First-principles data

1. ordinary Si-Si bond with 2 additional chlorine atoms close to the interface between SiO2 and silicon(001), model 2, 1.9 angstroms inside the silicon from interface 1: DFT-r2SCAN (remark: one site in one model; one charge is only metastable; the defect moves or rebonds away from this site; its rebonding leaves an atom further out short of a bond; its depth differs with its charge; the same calculation in HSE06 missed its lab check) trap energy ET − EV for the +2/0 transition, referenced to the Si valence band -0.59 eV, trap energy ET − EV for the +1/0 transition, referenced to the Si valence band -0.71 eV
2. interstitial H near the interface of HfO2/SiO2 on Si(001), 1.3 Å into the amorphous SiO2 from interface 1, the upper (001) face of Si against SiO2, bonded to 1 Si at charge +1, bonded to 1 Si at charge -1: DFT-HSE06 (remark: one site in one model; its rebonding leaves an atom further out short of a bond; not converged with the cell's size; this method missed its lab check) trap energy ET − EV for the +1/-1 transition, referenced to the Si valence band 0.22 eV, energy from the +1/-1 defect level up to the conduction band minimum of silicon 0.91 eV, (+1/-1) charge transition level above the a-SiO2 VBM 4.08 eV, (+1/-1) charge transition level below the CBM of amorphous SiO2 3.39 eV, (+1/-1) charge transition level above the a-HfO2 VBM 3.41 eV, (+1/-1) charge transition level below the CBM of amorphous HfO2 2.14 eV
3. missing Si atom close to the Si4O5N2/Si(001) heterointerface, 3.4 Å into the Si from interface 1, Si coordination 4: HISS (remark: one site in one model; one charge is only metastable; a nearby site is lower; a lower state of another sort isn't counted; not converged with the cell's size; the same calculation in HSE06 missed its lab check) trap energy ET − EV for the -1/-2 transition, referenced to the Si valence band 1.50 eV
4. an N vacancy with added Cl near the interface of Si3N4 on Si(001), 0.1 Å into the Si from interface 1: HISS (remark: one site in one model; the defect moves or rebonds away from this site; includes a wider rearrangement of the stack; the same calculation in HSE06 missed its lab check) trap energy ET − EV for the +2/0 transition, referenced to the Si valence band 0.31 eV
5. Hf substituting for Si near the interface between HfO2 and Si(001), 2.7 Å into the Si from interface 2, the lower (001) face of Si against HfO2, at a site bonded to 4 Si: HISS (remark: one site in one model; one charge is only metastable; includes a wider rearrangement of the stack; not converged with the cell's size; its depth differs with its charge) trap energy ET − EV for the +2/+1 transition, referenced to the Si valence band -0.35 eV
6. O vacancy near an interface of the Hf0.5Zr0.5O2/SiO2/Si(001) stack, 0.1 Å into the amorphous SiO2 from interface 2, the first interface of SiO2 with Hf0.5Zr0.5O2, at a site bonded to 1 Hf + 1 Si + 1 Zr: HISS (remark: one site in one model; not converged with the cell's size; the same calculation in HSE06 missed its lab check) trap energy ET − EV for the +2/+1 transition, referenced to the Si valence band 1.06 eV